With r2SCAN meta-GGA, we obtain for monoclinic La$_{4}$AsP$_{2}$Se (P2/m, #10) a computed E$_{gap}$ of 0.00 eV.
With HSE06 hybrid DFT, we obtain for SrBiO3 (P21/c) (+3% biaxial strain in the (010) plane) a computed E$_{gap}$ of 1.17 eV.
With WC, we obtain for NbAl3 (Pmm2) a volume per atom of 16.2 Å³/atom.
With DFT (PBEsol), we obtain for monoclinic Y$_{5}$Te$_{7}$ (C2/m, #12) a volume per atom of 30.8 Å³/atom.